Calculations on CsLiClBr (R3m, rhombohedral) (at 1.5 GPa) with HSE06@PBE yield a calculated Eg^dir of 5.368 eV.
With GW (G0W0@PBE), we obtain for wurtzite ZnO a calculated Eg^dir of 1.831 eV. Experiment gives ZnO (P63mc) a band gap of 3.44 eV (0 K, direct).
With PBE0@PBE, we obtain for In2GaAlO6 (indium gallium aluminum oxide) (P-6m2, hexagonal) (under biaxial strain of -1.5% in the (0001) plane) a calculated Eg^dir of 4.311 eV.
Calculations on melilite-type Ba2ZnGe2O7 with PBE0@PBE yield a calculated Eg^dir of 5.973 eV.